Computed values

crystal, functional, remark, result
Ti₀.₇₁Ge₀.₁₈Nb₀.₁₁O₂.₀₅₅ glass, r2SCAN with HSE06's shift, a learned potential made the glass, calculated optical band gap (Tauc) 4.17 eV; n(633 nm) 2.233
H₂₄O₆Si₇₀ glass (ρ = 2.123 g/cm³), r2SCAN+rVV10, a learned potential made the glass, modulus of elasticity 78.0 GPa; average atomic coordination 3.83; mean bond length 2.275 Å; formation energy relative to the pure elements -0.0379 eV atom⁻¹; pressure 2.3 GPa
glassy B₁₂Co₇₀P₁₈, DFT (r2SCAN), a learned potential made the glass, density 7.812 g/cc; average atomic coordination 11.5; mean bond length 2.407 Å; formation energy relative to the pure elements -0.116 eV atom⁻¹
Hf₀.₆₃Y₀.₂₃Al₀.₁₄OxNy glass (N/(N+O) = 0.41), DFT (r2SCAN), a learned potential made the glass, zero-frequency dielectric constant 21.9
Si₀.₈Ca₀.₂O₁.₈ glass, r2SCAN+rVV10, a learned potential made the glass, density 2.429 g/cc; modulus of elasticity 61.3 GPa; average cation coordination number 4.38; mean bond length 1.832 Å; formation energy relative to the pure elements -3.04 eV atom⁻¹
Sb₁₅Si₃₁Te₅₄ glass, r2SCAN with HSE06's shift, "a learned potential made the glass; this method failed a lab check: Tauc gap, between like materials", calculated optical band gap (Tauc) 1.04 eV
Ga₁₉Ge₂₈Se₅₃ glass, r2SCAN+rVV10, a learned potential made the glass, density 4.778 g/cc; modulus of elasticity 32.6 GPa; average atomic coordination 3.12; mean bond length 2.488 Å; formation energy relative to the pure elements -0.328 eV atom⁻¹
Ta₀.₆₂Hf₀.₂Ti₀.₁₈O₂.₃₁ glass, r2SCAN+rVV10, a learned potential made the glass, density 7.437 g/cc; modulus of elasticity 101 GPa; average cation coordination number 5.84; mean bond length 1.995 Å; formation energy relative to the pure elements -3.19 eV atom⁻¹
Ge₀.₆₄Ga₀.₂₅Zn₀.₁₁O₁.₇₆₅ glass, DFT (r2SCAN), a learned potential made the glass, zero-frequency dielectric constant 8.75
La₀.₂₇Hf₀.₂₆Zr₀.₂₄Y₀.₂₃O₁.₇₅ glass, DFT (r2SCAN), a learned potential made the glass, zero-frequency dielectric constant 23.6
Si₀.₄₉B₀.₃₇Al₀.₁₄OxNy glass (N/(N+O) = 0.48), r2SCAN+rVV10, a learned potential made the glass, density 2.529 g/cc; modulus of elasticity 124 GPa; average cation coordination number 3.61; mean bond length 1.629 Å; formation energy relative to the pure elements -1.87 eV atom⁻¹
Al₀.₅₅Si₀.₄₅OxNy glass (N/(N+O) = 0.42), DFT (r2SCAN), a learned potential made the glass, zero-frequency dielectric constant 8.12
Si₀.₈₁B₀.₁₉O₁.₉₀₅ glass, DFT (r2SCAN), a learned potential made the glass, zero-frequency dielectric constant 3.59
Ta₀.₇₁Zn₀.₂₉O₂.₀₆₅ glass, r2SCAN with HSE06's shift, a learned potential made the glass, calculated optical band gap (Tauc) 4.66 eV; n(633 nm) 2.097
glassy B₂₂Co₂₂Ni₅₆, DFT (r2SCAN), a learned potential made the glass, density 8.340 g/cc; average atomic coordination 12.0; mean bond length 2.378 Å; formation energy relative to the pure elements -0.0296 eV atom⁻¹
Zr₀.₆₄Y₀.₃₆OxNy glass (N/(N+O) = 0.5), r2SCAN with HSE06's shift, a learned potential made the glass, calculated optical band gap (Tauc) 3.12 eV; n(633 nm) 2.480
amorphous Hf68Ba19Al13 oxynitride with 31% N, r2SCAN with HSE06's shift, a learned potential made the glass, calculated optical band gap (Tauc) 3.76 eV; n(633 nm) 2.150
Hf₀.₄₅Al₀.₃Ta₀.₂₅O₁.₉₇₅ glass, r2SCAN+rVV10, a learned potential made the glass, density 7.542 g/cc; modulus of elasticity 127 GPa; average cation coordination number 5.65; mean bond length 1.998 Å; formation energy relative to the pure elements -3.38 eV atom⁻¹
Hf₀.₃₈Ge₀.₃₅Ta₀.₂₇O₂.₁₃₅ glass, r2SCAN with HSE06's shift, a learned potential made the glass, calculated optical band gap (Tauc) 5.04 eV; n(633 nm) 1.950
Hf₀.₈₆Y₀.₁₄OxNy glass (N/(N+O) = 0.22), r2SCAN+rVV10, a learned potential made the glass, density 9.256 g/cc; modulus of elasticity 160 GPa; average cation coordination number 6.22; mean bond length 2.153 Å; formation energy relative to the pure elements -3.28 eV atom⁻¹
Al₀.₇₉Si₀.₂₁O₁.₆₀₅ glass, r2SCAN+rVV10, a learned potential made the glass, density 3.030 g/cc; modulus of elasticity 134 GPa; average cation coordination number 4.44; mean bond length 1.780 Å; formation energy relative to the pure elements -3.14 eV atom⁻¹
Si₀.₇₄Y₀.₂₆OxNy glass (N/(N+O) = 0.05), a learned potential, -, density 3.029 g/cc; number density n 70.65 atoms/nm³; average cation coordination number 4.598
amorphous Sb38As25Se37, DFT (r2SCAN), a learned potential made the glass, zero-frequency dielectric constant 24.3
Ge₁₀Se₃₉Te₅₁ glass, r2SCAN with HSE06's shift, a learned potential made the glass, n(1550 nm) 3.953
As₂₂In₁₇S₃₇Se₂₄ glass, r2SCAN+rVV10, a learned potential made the glass, density 4.183 g/cc; modulus of elasticity 24.7 GPa; average atomic coordination 3.00; mean bond length 2.492 Å; formation energy relative to the pure elements -0.277 eV atom⁻¹
Al₀.₇₈Mg₀.₁₅Hf₀.₀₇OxNy glass (N/(N+O) = 0.28), DFT (r2SCAN), a learned potential made the glass, zero-frequency dielectric constant 9.35
glassy B₂₀Co₁₁Fe₆₉, DFT (r2SCAN), a learned potential made the glass, density 7.479 g/cc; average atomic coordination 12.2; mean bond length 2.467 Å; formation energy relative to the pure elements 0.0126 eV atom⁻¹
amorphous In86Hf14 oxide, r2SCAN+rVV10, a learned potential made the glass, density 7.363 g/cc; modulus of elasticity 122 GPa; average cation coordination number 5.76; mean bond length 2.153 Å; formation energy relative to the pure elements -2.09 eV atom⁻¹
amorphous Ge22As9Se62S7, r2SCAN+rVV10, a learned potential made the glass, density 4.035 g/cc; modulus of elasticity 13.1 GPa; average atomic coordination 2.53; mean bond length 2.371 Å; formation energy relative to the pure elements -0.151 eV atom⁻¹
glassy Mg₂₆Ti₂₀Zr₅₄, DFT (r2SCAN), a learned potential made the glass, density 4.979 g/cc; average atomic coordination 12.2; mean bond length 3.121 Å; formation energy relative to the pure elements 0.158 eV atom⁻¹
amorphous Ta88La12 oxide, r2SCAN with HSE06's shift, a learned potential made the glass, calculated optical band gap (Tauc) 4.74 eV; n(633 nm) 2.071
amorphous Zn42Ga30Sn28 oxide, DFT (r2SCAN), a learned potential made the glass, zero-frequency dielectric constant 13.8